{"formula": "low-density a-InGaZnO4 (ρ = 5.53 g/cm³)", "case": "Ga atom (neighbours O at 1.83, 1.83 and 1.86 Å; H at 1.67 Å; nearest metal In at 3.02 Å; 1.67 Å from the defect) at an O vacancy holding one H (charge +1; as H on metal; the missing O was bonded to 2 In, 1 Ga and 1 Zn; nearest metals Ga at 1.7 Å, Zn at 2.0 Å, In at 2.6 Å, In at 2.9 Å and Ga at 3.2 Å)", "xc": "r2SCAN meta-GGA", "remark": "not checked against measurements; a learned potential made the glass; without the cell's charged background, about 0.2 eV higher per unit of positive charge; with the core hole its sign may differ", "initial-state Ga 1s core-level shift (CLS) from the mean Ga binding energy in the defect-free film [eV]": 0.78, "initial-state gallium 1s core-electron binding energy minus that of the same atom without the defect [eV]": 0.51}
{"formula": "am-Ga2O3", "case": "Ga atom (bonded to 5 O; to 4 O without the defect; 2.90 Å from the defect) at an O vacancy (charge +2; the missing O was bonded to 3 Ga; nearest metals Ga at 1.9 Å, Ga at 2.0 Å, Ga at 2.1 Å, Ga at 2.7 Å and Ga at 2.9 Å)", "xc": "r2SCAN meta-GGA", "remark": "not checked against measurements; a learned potential made the glass; without the cell's charged background, about 0.2 eV higher per unit of positive charge; with the core hole its sign may differ", "initial-state Ga 1s core-level shift (CLS) from the mean Ga binding energy in the defect-free film [eV]": -0.05, "initial-state gallium 1s core-electron binding energy minus that of the same atom without the defect [eV]": -0.21}